When an adatom of H on free-standing monolayer WSe2 (2H) under 2% biaxial compression is calculated with HSE06 (remark: the same atoms are lower as another defect; not checked against measurements), the formation energy for charge state q = 0, with H$_2$ gas as the source is 2.05 eV.

We ran r2SCAN+rVV10 on 1T-HfSe$_2$ (monolayer, free-standing), defect: Pt adatom (remark: not checked against measurements) and found that its E$_f$(q = 0), μ_Pt = μ(fcc Pt) is 1.38 eV.

When substitutional Mn on the Mo site with an adjacent H adatom in freestanding single-layer 2H-MoTe$_2$ is calculated with HSE06 (remark: the same atoms are lower as another defect; a hybrid suits the metal reservoir poorly; not checked against measurements), the formation energy when neutral (from α-Mn, H2 gas and bcc Mo) is 1.72 eV.

When W-substitutional Cd in freestanding ML 2H-WS$_2$ is calculated with r2SCAN+rVV10 (remark: not checked against measurements), the neutral defect formation energy referenced to hcp Cd and bcc W is 5.69 eV.